Task: estimate the r2SCAN meta-GGA result for 3.5 Cl/nm² at the interface of two hcp Ru(0001) crystals (stacking from bottom to top, close-packed rows parallel) (remark: an idealized interface; a lower structure may exist).
Answer: Bader charge of interlayer Cl, averaged over atoms -0.51 e and min. Cl-Ru interatomic distance, d_min 2.36 Å

Task: estimate the r2SCAN meta-GGA result for the fcc-Cu(111)/hcp-Ru(0001) interface at an interfacial Cl coverage of 6.8 atoms nm⁻² (lower crystal first, 13:12 ratio of surface cells, max. strain 1.4%, 16° between close-packed directions of adjacent crystals) (remark: an idealized interface).
Answer: Bader charge of interlayer Cl, averaged over atoms -0.60 e and min. Cl-Cu interatomic distance, d_min 2.24 Å

Q: What does r2SCAN meta-GGA give for the fluorite-type CoSi2(111)/Cl (3.3 nm⁻²)/CoSi2(111) junction with both leads Si-terminated (layers listed bottom to top, parallel close-packed rows, the two electrodes aligned) (remark: an idealized interface; a lower structure may exist)?
A: The Bader charge of interlayer Cl, averaged over atoms is -0.59 e, the min. Cl-Si interatomic distance, d_min is 2.46 Å and the min. Cl-Co interatomic distance, d_min is 2.27 Å.

Q: What does r2SCAN meta-GGA give for the MnP-type PtSi(010) / 7.5 Cl atoms per nm² / MnP-type PtSi(010) junction (listed from the bottom up, close-packed rows parallel) (remark: an idealized interface; a lower structure may exist)?
A: The Bader charge of interlayer Cl, averaged over atoms is -0.76 e, the min. Cl-Si interatomic distance, d_min is 2.07 Å and the min. Cl-Pt interatomic distance, d_min is 3.08 Å.

Q: What does r2SCAN meta-GGA give for the body-centred cubic Mo(001) / Cl / body-centred cubic Mo(001) stack with Cl at 6.7 × 10¹⁴ cm⁻² (stacking from bottom to top, close-packed rows parallel) (remark: an idealized interface; a lower electronic state may exist)?
A: The Bader charge of interlayer Cl, averaged over atoms is -0.73 e and the min. Cl-Mo interatomic distance, d_min is 2.39 Å.

Q: What does r2SCAN meta-GGA give for the bcc Mo(110) / 7.8 Cl atoms per nm² / fcc Cu(111) junction (listed from the bottom up, matched at 11:14 surface cells, strained by up to 1.7%, each crystal's close-packed rows turned from the last one's by 4°) (remark: an idealized interface)?
A: The Bader charge of interlayer Cl, averaged over atoms is -0.59 e, the min. Cl-Cu interatomic distance, d_min is 2.21 Å and the min. Cl-Mo interatomic distance, d_min is 2.40 Å.

Q: What does r2SCAN meta-GGA give for the C54 TiSi2(001)-on-C54 TiSi2(001) contact with 11.9 × 10¹⁴ atoms cm⁻² of interfacial chlorine (named from the bottom of the stack upward, close-packed rows mutually parallel, a and c taken as the shortest and longest axes) (remark: an idealized interface; a lower structure may exist)?
A: The Bader charge of interlayer Cl, averaged over atoms is -0.65 e, the min. Cl-Si interatomic distance, d_min is 2.83 Å and the min. Cl-Ti interatomic distance, d_min is 2.37 Å.